{"formula": "silicon (100) (clean p(2×2) buckled-dimer starting surface, added chlorine coverage 10.2 nm⁻²)", "case": "one impact of a neutral 35 eV Ar atom, normal incidence at 0 K, aimed 0.1 Å off the highest Si, the path missing an Cl 1.0 Å above the top by 1.85 Å and a top-level Si by 0.10 Å, z measured downward from the host's highest atom, negative above it", "xc": "r²SCAN molecular dynamics", "remark": "one trajectory, not a mean", "projectile kinetic energy at 43.4 fs [eV]": 0.57, "projectile kinetic energy at 75.1 fs [eV]": 1.07, "projectile kinetic energy at 102.1 fs [eV]": 1.16, "projectile kinetic energy at 129.1 fs [eV]": 1.16}
{"formula": "Cl-covered Cu(111) (9.1 Cl nm⁻², added to the bare surface)", "case": "one impact of a neutral 15 eV Ar atom, 0° incidence, aimed 0.1 Å from the midpoint of the widest opening between the uppermost atoms, line of flight 0.09 Å from a Cu atom lying 0.5 Å beneath the top and 1.39 Å from another Cu atom lying 2.5 Å beneath the top, T_slab = 0 K, depths below the topmost host atom (negative above)", "xc": "r²SCAN molecular dynamics", "remark": "one trajectory, not a mean", "projectile kinetic energy at 79.6 fs [eV]": 2.43, "projectile kinetic energy at 98.3 fs [eV]": 2.58, "projectile kinetic energy at 116.6 fs [eV]": 2.64, "projectile kinetic energy at 134.8 fs [eV]": 2.64}
{"formula": "(101) face of α-cristobalite SiO2, hydroxylated with 4.9 single silanols per nm², then loaded with 2.5 HF per nm²", "case": "one impact of a neutral 50 eV Ar atom, 0° off-normal, 0 K slab, initial line of flight 1.30 Å from O (z = 1.1 Å) and 0.26 Å from Si (z = 2.1 Å), depth z positive into the slab from the outermost host atom", "xc": "r²SCAN molecular dynamics", "remark": "one trajectory, not a mean", "projectile kinetic energy at 0.8 fs [eV]": 50.01, "projectile kinetic energy at 5 fs [eV]": 49.95, "projectile kinetic energy at 9.2 fs [eV]": 49.80, "projectile kinetic energy at 13.4 fs [eV]": 49.53, "projectile kinetic energy at 17.6 fs [eV]": 48.87, "projectile kinetic energy at 21.8 fs [eV]": 45.36}